First-principles data

the Rb3PtO2(100) surface (space group #136) (13.0 Å slab) was studied in PBE, where its WF equals 2.01 eV.